Calculated properties

| Compound | Symmetry | System | Theory | Calculated bandgap energy [eV] | expt. |
|---|---|---|---|---|---|
| CuInAl4O8 | F-43m | - | evGW0@r2SCAN | 1.90 | - |
| HgCd3Se2Te2 | Cmm2 | - | HSE06 hybrid DFT | 0.94 | - |
| trigonal TiCo₅S₆ | P3̄1m, no. 162 | - | DFT (PBEsol) | 0.00 | - |
| AgZn2GaSe4 | I-42m | -1.2% uniaxial strain along [110] | r2SCAN meta-GGA | 1.30 | - |
| tetragonal TiNbGe | I4/mmm, no. 139 | same cell size and shape as TiVGe | r2SCAN+rVV10 | 0.00 | - |
| monoclinic ordered Rb₀.₅K₀.₅O | C2/c, no. 15 | uniaxially strained by +2.25% along [001], zero transverse strain | B1WC | 3.54 | - |
| AgSeF6 | Fm-3m | on the lattice of AgTeF6 | HSE06 hybrid DFT | 0.00 | - |
| Cu3TaSe2Te2 | Cmm2 | - | TASK | 1.65 | - |
| tetragonal ordered Ti₀.₅Zr₁.₅Cu | P4mm, no. 99 | - | DFT (PBEsol) | 0.00 | - |
| rhombohedral MgSiO₃ | R3c, no. 161 | under 3 GPa | M06 | 8.66 | MgSiO3 (enstatite, Pbca) at ambient pressure: band gap 8.8 eV (300 K, normal-incidence specular reflectance) |
| tetragonal HfPd₆Cd | P4/mmm, no. 123 | - | HSE06 hybrid DFT | 0.00 | - |
| BaAuSn | P63/mmc | +1.5% biaxial strain in the (11-20) plane, other dimensions held | PBEsol+D3(BJ) | 0.00 | - |